{"formula": "NaY2AgSe4", "sg": "P2/m", "case": "neutral Na monovacancy, 32-atom supercell, referenced to the pure elements", "xc": "DFT-LDA", "remark": "doubtful: it includes the strain energy of another functional's geometry", "E_f [eV]": 3.0}
{"formula": "LaAg3Al2", "sg": "P6/mmm", "case": "Al-site Si, 1 of 12 replaced", "xc": "r2SCAN+SOC", "DOS near EF (about ±0.4 eV) [states/eV per atom]": 0.528}
{"formula": "Mg3V2O8 (0001)", "sg": "R-3m", "case": "9.1-Å-thick slab", "experimental value": "bulk Mg3V2O8 (Cmce): optical gap 3.85 eV (fundamental absorption boundary, optical absorption)", "xc": "r2SCAN meta-GGA", "calculated direct band gap [eV]": 1.689}
{"formula": "Pd3In", "sg": "Pm-3m", "case": "(311) surface, 4.8 Å film", "xc": "vdW-DF-C09", "remark": "doubtful: it includes the strain energy of another functional's geometry", "surface energy per unit area [J/m²]": 1.9}
{"formula": "In3Al5P6As2", "sg": "Pm", "case": "Pb substituting for In (site 2 of 3), 1 in 6", "xc": "SevenNet-l3i5+D3(BJ) (machine-learned potential)", "substitution energy E_sub [eV]": 1.0}
{"formula": "SrTiSn3 (11-20)", "sg": "P6_3/mmc", "case": "3.5-Å-thick slab", "xc": "r2SCAN+SOC", "remark": "doubtful: it includes the strain energy of another functional's geometry", "surface energy per unit area [J/m²]": 1.1}
{"formula": "BaScSi", "sg": "P4/nmm", "case": "(100) surface, 9.5 Å film", "xc": "PET-OMat-S (machine-learned potential)", "surface energy per unit area [J/m²]": 0.7}
{"formula": "CoAl5", "sg": "I4/mcm", "case": "neutral antisite Al on the Co sublattice, supercell size: 24 atoms", "xc": "DFT (PBEsol)", "DOS near EF (about ±0.4 eV) [states/eV per atom]": 0.347}